r2SCAN+rVV10 gives RuAl(110) + 16.0 Br/nm² (adsorbed on the bare surface) (surface area of 1.00 nm² per cell) (remark: a rebuilt layer, which a real surface needn't reach; from a provisional projection; r2SCAN+rVV10's magnetism here may be an artefact) a mean ICOHP in the starting surface of the aluminum–ruthenium back bonds that remain intact, surface Al subsequently bonded to 1 added Br of -1.89 eV and an ICOHP_avg,after of retained Al–Ru back bonds for surface Al coordinated by 1 added Br of -1.80 eV.

r2SCAN+rVV10 predicts that the reaction N-H* + Hf(NMe2)4 → N-Hf(NMe2)3* + HNMe2 (first ligand exchange) on aminated monoclinic HfO2(001), with 3.8 bridging NH2 and 3.8 bridging OH per nm² (1.06 nm² cell) has a d_Hf-N (new bond, final state) of 2.13 Å.

r2SCAN on HSE06 geometries gives the Cu$_{Zn}$-V$_{Zn}$ complex in wurtzite ZnO (charge -2, spin 1/2, about Cs symmetry, nucleus: Cu with 4 O at 1.82 to 2.08 Å, part of the defect and with the most spin) (remark: transition-metal guests' couplings missed their lab check; the orbital term is left out, and may be large) an axial hyperfine parameter b of copper-63 (A∥ = a$_{iso}$ + 2b) of 246 MHz.

detailed balance with unit sticking on optB88-vdW//rev-vdW-DF2 predicts that AlH$_3$(N(CH$_3$)$_3$) adsorbate on the Al/Rh-terminated (110) surface of RhAl (remark: the same calculation in rev-vdW-DF2 missed its lab check on binding energies) has a log10 of the rate constant for desorption in s⁻¹ at 200 °C of -14.4, a log10 of the rate constant for desorption in s⁻¹ at 300 °C of -9.0 and a log10 of the rate constant for desorption in s⁻¹ at 400 °C of -5.1.

r2SCAN+rVV10//rev-vdW-DF2 predicts that the elementary step CH$_3$N(C)CH$_2$* + * → CH$_3$NC* + CH$_2$* on Ir(111) (remark: not checked against measurements) has an energy change of the surface reaction, each species adsorbed on its own of 0.16 eV.

harmonic transition-state theory on rev-vdW-DF2 predicts that bond scission in MoO$_2$(NH$_2$)* to give MoO$_2$* and NH$_2$* on a β-Mo$_2$N(001) slab terminated by Mo and N atoms (remark: this method missed its lab check on barriers) has a decadic logarithm of the forward rate coefficient in s⁻¹ at 200 °C of 6.3, a decadic logarithm of the forward rate coefficient in s⁻¹ at 300 °C of 7.5, a decadic logarithm of the forward rate coefficient in s⁻¹ at 400 °C of 8.4 and a log10 of the backward rate constant in site⁻¹ s⁻¹ at 300 °C and unit coverages of 7.1.

PBEsol predicts that a single Al atom adsorbed on Ag(111) (remark: the same calculation in r2SCAN+rVV10 missed its lab check on barriers) has an E$_a$ for hopping along the fast-diffusion direction of 0.072 eV.

r2SCAN predicts that an O atom (bonded to 2 In and 2 Zn; 1.77 Å from the defect) at interstitial H (charge +1; as a hydroxyl; nearest metals Zn at 2.4 Å, Zn at 2.4 Å, In at 2.7 Å, In at 2.7 Å and In at 2.7 Å) in low-density amorphous InGaZnO$_4$ (5.24 g/cm³) (remark: not checked against measurements; a learned potential made the glass; without the cell's charged background, about 0.2 eV higher per unit of positive charge; with the core hole its sign may differ) has an initial-state O 1s core-level binding energy shift relative to the O average in the defect-free film of 0.14 eV and an initial-state O 1s core-level binding energy shift relative to the same atom in the defect-free structure of 0.19 eV.

rev-vdW-DF2//r2SCAN+rVV10 predicts that the etch step *Ga + *AsH2 + HF(g) → *Ga-F + AsH3(g) (HF turning AsH2 into AsH3; once the site has reacted with 1 HF) on GaAs(110), with one OH on each top Ga and one H on each top As (1.35 nm² cell) (remark: not checked against measurements; a surface atom is also pulled from its site; includes a rearrangement after desorption; the surface is metastable, as it has a lower form) has an E$_{des}$ of the gaseous product of -0.41 eV.

RPBE//r2SCAN+rVV10 predicts that the etch step *NiCl + *Cl → NiCl2(g) (the Ni is an adatom, and takes Cl from the terrace) on NiAl(110) bearing 6.5 Cl per nm² on the terrace (surface area of 0.92 nm² per cell) (remark: not checked against measurements; a structure isn't fully relaxed; the open-shell product is less sure) has an E$_{des}$ of the gaseous product of 1.56 eV and a desorption energy of the gaseous product from its lowest adsorbed form found of 1.59 eV.

CCSD(T)//ωB97X-D3(BJ) predicts that the fragmentation of gaseous P(NH$_2$) into P⁻ and NH$_2$ upon electron attachment (remark: not checked against measurements; a ground state's spin is unsure) has a minimum energy thermochemically required for the reaction at 0 K of 2.31 eV.

DD-PBE0 on HSE06 geometries predicts that the N$_{O}$ defect in rutile SnO$_2$ in P4$_2$/mnm, tetragonal (charge +3, spin 1, about C1 symmetry, nucleus: Sn with 6 O at 1.96 to 2.30 Å, 3.15 Å from the atom with the most spin) (remark: this charge is never the stable one; the isotropic part lacks core polarization) has a ¹¹⁹Sn isotropic hyperfine parameter of -38.1 MHz and an A$_{dip}$(¹¹⁹Sn) (A∥ = A$_{iso}$ + 2A_dip) of -7.02 MHz.

DLPNO-CCSD(T)/CBS//B3LYP-D4 plus ωB97M-V/SMD solvation predicts that the aqueous cleavage of the Si-H bond of Si(SiH3)(NH2)(OH)-H (a cluster model of silicon with nitrogen) by OH⁻ (3 further explicit waters, etchant at 1 mol/L, associative path) (remark: this method missed its lab check) has a free energy of the pre-reaction complex with respect to the isolated reactants at 25 °C of -7.2 kJ mol⁻¹, a ΔG‡(TS1) vs. separated reactants (Si–O formation + H transfer, 25 °C) of 44.1 kJ mol⁻¹, a free energy of the adduct intermediate relative to the isolated reactants at 25 °C of 17.4 kJ mol⁻¹, a Gibbs free energy of TS2 (Si–H cleavage and 2 H transfers) relative to the separated reactants at 25 °C of 46.7 kJ mol⁻¹ and a Gibbs energy ΔG of the post-reactive complex relative to the reactants at infinite separation (25 °C) of -90.3 kJ mol⁻¹.

rev-vdW-DF2 predicts that BH$_3$* → BH$_2$* + H* on Mo(110) precovered with 7.1 F/nm² (in-plane cell area 1.12 nm²) (remark: this method missed its lab check on clean surfaces' barriers; the layer rearranges into a higher form than its reference, and a lower one may exist) has an activation energy from the adsorbed reactant of 0.30 eV, a reverse barrier referenced to the products adsorbed separately of 0.40 eV and a TS energy shift, covered minus clean surface, gas-referenced of 0.53 eV.

harmonic transition-state theory on RPBE//rev-vdW-DF2 predicts that the reaction MoCl5* + Si* → MoCl4* + SiCl* on Si-terminated tetragonal MoSi2(112) precovered with 16.9 Si per nm² (1.24 nm² cell) (remark: the surface itself rearranges; the layer rearranges into a lower form than its reference; the layer has a lower arrangement that the search missed; may be too fast, as any rise to the separated fragments isn't counted) has a log10 k$_{fwd}$ (s⁻¹ per site, unit coverages) at 200 °C of 0.6, a log10 k$_{fwd}$ (s⁻¹ per site, unit coverages) at 300 °C of 2.7 and a log10 k$_{fwd}$ (s⁻¹ per site, unit coverages) at 400 °C of 4.2.

r2SCAN predicts that interstitial H near the interface of SiO2 on Si(001) (model 2) (7.3 Å into the Si from interface 1, bonded to 2 Si at charge +1, bonded to 1 Si at charge -1, Fermi level at the VBM of Si, against H2 molecules) (remark: one site in one model; its depth differs with its charge; not checked against measurements) has a defect formation energy E$_f$ for q = -1 of 2.20 eV.

PBEsol predicts that the band of the bend of GeH bonded to three Si (2 modes per cell) at the reacting site before the step Cl* + H* → HCl(g) (at two bonded surface atoms (Si-Cl and Ge-H)) on otherwise H-covered Si(110) (1.3 nm² cell) (remark: not checked against measurements) has a per-cell infrared absorption intensity for light polarized normal to the surface of 1.0 km/mol.

ωB97M-V//ωB97X-D3(BJ) gives dissociative ionisation of gas-phase N$_2$H$_4$ by electron impact, giving NH$_2$⁺, neutral NH$_2$ and 2 outgoing electrons (parent molecule: hydrazine) a minimum energy thermochemically required for the reaction at 0 K of 13.89 eV.

B2GP-PLYP-D3(BJ)//ωB97X-D3(BJ) predicts that the gas-phase dissociative electron attachment e⁻ + ZnMe(NSi2H6) → Zn(NSi2H6)⁻ + CH3 (remark: not checked against measurements) has a minimum energy thermochemically required for the reaction at 0 K of 1.14 eV.

ωB97M-V/SMD//B3LYP-D4 gives the intermediate in the aqueous cleavage of the Si-H bond of Si(OSiH3)(SiH3)2-H (a cluster model of silicon's native oxide) by OH⁻ (3 further explicit waters, etchant at 1 mol/L, associative path; at this point: adduct) a Wiberg bond order (WBO) of the silicon–hydrogen bond to the leaving group of 0.90, an IAO partial charge of the central Si of 0.72 e and an IAO charge on the leaving H of -0.17 e.

CCSD(T)//ωB97X-D3(BJ) gives the reaction WF$_4$Cl(g) → WF$_4$(g) + Cl(g) (remark: not checked against measurements) a bond dissociation energy at 0 K of 3.12 eV.

rev-vdW-DF2 with HSE06 band edges gives interstitial Cl in C in Fd-3m (with the pure elements as reservoirs) (remark: a lower state may be missing; not checked against measurements) a defect formation energy with E$_F$ halfway between the VBM and CBM of 21.12 eV and a favoured charge state with the Fermi energy at the middle of the band gap of 0.00 e.

vdW-DF2 predicts that HfCp2Me2 adsorbed on W(110), with half a layer of O in threefold hollows (2×1) (associative (non-dissociative) adsorption at 0.88 nm⁻²) (remark: not checked against measurements; at best metastable, as a reacted form is lower in r2SCAN+rVV10) has an E$_{ads}$ (negative for stable adsorption) of -0.57 eV.

r2SCAN + spin-orbit coupling gives B2 MgRh (r2SCAN lattice parameters and atomic positions) a ρ₀λ figure of merit in the constant-mean-free-path approximation of 7.77 ×10⁻¹⁶ Ω m².